Calculated properties

1. Ba2ZnMoO6 (space group Fm-3m): DFT-HSE06 theoretical minimum direct band gap 3.687 eV
2. tetragonal Ti2AuNiCu2In2 (space group No. 115): optPBE-vdW cell volume per atom 16.1 Å^3/atom
3. Rb2AgBiBr6 (space group Fm-3m), +2% uniaxial strain along [111], other dimensions held: DFT-PBEsol strain energy per atom 1.302 meV atom⁻¹, stress along the uniaxial loading direction (positive for tension) 0.658 GPa
4. tetragonal BaFe2SnO6 (space group No. 123): rSCAN (remark: doubtful) electronic density of states near the Fermi level (within about 0.2 eV) 0.349 states/eV per atom
5. rhombohedral KSbF6 (space group No. 148): DFT-PBEsol effective mass of electrons 0.85 m₀
6. V7Ir (space group I4/mmm): r2SCAN+rVV10 ΔE_f -0.31 eV per atom
7. Bi2WO6 (space group C2/m), -2% biaxial strain in the (100) plane: DFT-PBEsol reciprocal of the direction-averaged inverse hole effective mass 1.944 m₀, strain energy per atom 9.785 meV atom⁻¹, mean in-plane stress σ_∥ (positive = tensile) -5.569 GPa
8. Cd5Hg3S8 (space group P3m1), P3m1 order with 25% unlike pairs: TPSS theoretical E_g 0.44 eV
9. orthorhombic PbGeO3 (space group No. 59): DFT (LDA) (remark: doubtful) reciprocal of the direction-averaged inverse hole effective mass 1.922 m₀
10. α-Sr2VO4, -0.5% biaxial strain in the (100) plane: DFT-r2SCAN magnetization M 0.14 μ_B/atom
11. tetragonal FeC4N6 (space group No. 136): DFT-HSE06 theoretical minimum direct band gap 3.434 eV
12. rhombohedral SrB2PbS6 (space group No. 148): BEEF-vdW (remark: doubtful: the gap is so narrow that the bands may be inverted) reciprocal of the direction-averaged inverse hole effective mass 0.643 m₀
13. orthorhombic ScMnGe (space group No. 62): DFT-HSE06 magnetization M 0.00 μ_B/atom
14. tetragonal NiZrGeAs (space group No. 129): PET-OMat-S (machine-learned potential) (remark: without LO-TO splitting) highest optical phonon frequency at Γ 251 cm-1
15. rhombohedral Sr2NI (space group No. 166): DFT-HSE06 (remark: doubtful) reciprocal of the direction-averaged inverse hole effective mass 2.928 m₀
16. monoclinic ordered Zr0.5Ti0.5Te2 (space group No. 10): r2SCAN+D3(BJ) cell volume per atom 28.8 Å^3/atom